Crystal & Symmetry & Case & Theory & E$_{surf}$ [J m-2] \\
\hline
BaMg2Ga6 & Immm & (100) surface, 8.6 Å film & PET-OMat-S (machine-learned potential) & 0.61 \\
Ca1 Ir1 Sn1 & #189 & (10$\bar{1}$0) face, 6.2 Å slab & MACE-MPA-0 (machine-learned potential) & 0.98 \\